Computed values

| formula | space group | case | functional | remark | result | experiment |
|---|---|---|---|---|---|---|
| CoNiO3 | R-3 | - | GGA-PBE | - | net magnetization 0.2 μB per atom | - |
| Cu2Co3 | P-3m1 | - | SevenNet-0 (machine-learned potential) | without LO-TO splitting | highest Γ-point phonon frequency 275 cm⁻¹ | - |
| Li2Sb2O3Te3 | R3 | - | GGA-PBEsol | - | volume 21 Å3/atom | - |
| W3MoS2Te6 | Pm | -3.6% uniaxial strain along [100], other dimensions held | rev-vdW-DF2 | - | calculated bandgap energy 0.0 eV | - |
| Ti3GeO4 | Imm2 | - | vdW-DF-cx | - | electronic DOS in a window of about ±0.2 eV centered on the Fermi energy 0.448 states/eV per atom | - |
| Ni21Ga2B6 | Fm-3m | - | GGA-PBE | - | maximum site-projected spin moment 0.000 μB | - |
| SrCaAlTaO6 | F-43m | - | PET-OMat-S (machine-learned potential) | - | bulk modulus 172 GPa | - |
| AgInTe2 | P-4m2 | - | GGA-PBE | - | crystallographic density D_x 5.648 g/cm3; mean nearest-neighbour distance 2.821 Å; a-axis length 4.606 Å; lattice parameter c 6.623 Å; mean distance d_avg of the 4 nearest atoms from the Ag site 2.806 Å | AgInTe2 (chalcopyrite, I-42d): density = 6.12 g/cm³ (X-ray) |
| Fe5CoB6 | Amm2 | ε_biax = +2.4% in the (100) plane | GGA-PBE | - | a-axis length 8.709 Å; lattice parameter b 2.955 Å; lattice parameter c 7.612 Å; crystallographic density D_x 6.831 g/cm3; mean nearest-neighbour distance 1.967 Å; shortest bond length from Fe to its first coordination sphere 2.130 Å | - |
| V3S4Se2 | P-3m1 | - | rVV10 | - | volume 19 Å3/atom | - |
| Zn7S2Se5 | R3m | - | SevenNet-l3i5 (machine-learned potential) | - | bulk modulus 62 GPa | - |
| α-quartz-type FePO4 | P3121 | - | DFT-LDA | not the ground state | calculated bandgap energy 0.9 eV | - |
| FeCoAl2As2 | R-3m | - | MACE-MPA-0 (machine-learned potential) | - | E_f -0.3 eV per atom | - |
| Ni3Fe | Pmmn | - | BLYP | doubtful: it includes the strain energy of another functional's geometry | E_f -0.1 eV per atom | - |
| ZrSn3O8 | P2 | - | MACE-MPA-0 (machine-learned potential) | - | volume 12 Å3/atom | - |
| AsInP2 | Cm | - | GGA-PBEsol | - | mean first-shell distance at the As site 2.457 Å | - |
| GeSiO4 | Cmmm | uniaxial [100] strain of -1.2% | GGA-PBE | - | ΔE vs. the undeformed cell 1.981 meV/atom; σ (uniaxial, tension positive) -5.562 GPa | - |
| Sr2ZrHfO6 | Pmm2 | - | GGA-PBEsol | - | electron effective mass m* 0.57 m_0 | - |
| GaAlP2 | P3m1 | uniaxial [11-20] strain of -1% | r²SCAN | - | frequency of the lowest Γ-point optical mode (negative values denote imaginary frequencies) 96.21 cm⁻¹; average ε_∞ 8.306; zero-frequency electronic refractive index (directional average) 2.882 | - |
| Cs3PdF5 | P4/mbm | - | GGA-PBE | - | volume 24 Å3/atom | - |
| TaTiN2 | P-6 | - | GGA-PBE | doubtful: it includes the strain energy of another functional's geometry | E_f -1.4 eV per atom | - |
| MgZn3O4 | Amm2 | uniaxial [010] strain of -3.6%, laterally clamped | rigid-ion Morse (force field) | - | ΔE vs. the undeformed cell 10.63 meV/atom; σ (uniaxial, tension positive) -8.230 GPa | - |
| SnSi4C5 | R3m | +1.5% biaxial strain in the (0001) plane | GFN1-xTB (tight binding) | - | volume 12 Å3/atom | - |
| Pb5Se4Te | C2/m | - | GGA-PBEsol | - | volume 29 Å3/atom | - |
| NiHgO4 | Amm2 | - | GGA-PBEsol | doubtful: it includes the strain energy of another functional's geometry | E_f -0.1 eV per atom | - |
| GaPS2Se2 | P2/m | - | PBE+D3(BJ) | - | E_f -0.2 eV per atom | - |
| LaFe4C4 | P42/nmc | - | GGA-PBE | - | calculated E_CBM − E_VBM over the mesh k-points only (may exceed the true E_g, taken as 0 if below 0.1 eV) 0.00 eV | - |
| LuGa2AlO6 | R3 | - | revPBE | - | volume 11 Å3/atom | - |
| ZrTaTi6Si8 | Pmm2 | at p = 12 GPa | RPBE | - | electronic DOS in a window of about ±0.4 eV centered on the Fermi energy 0.551 states/eV per atom | - |
| Ga5P4As | Imm2 | in the Al5P4As lattice | PET-OMat-S+D3(BJ) (machine-learned potential) | - | bulk modulus 77 GPa | - |
| CoAuAl3 | P3m1 | - | DFT-LDA | - | volume 15 Å3/atom | - |
| MgPd6Au | P4/mmm | +4.5% biaxial strain in the (110) plane, other dimensions held | GGA-PBEsol | - | mean nearest-neighbour distance 2.764 Å; shortest bond length from Pd to its first coordination sphere 2.764 Å; longest Pd–neighbour distance in the first coordination sphere 2.888 Å | - |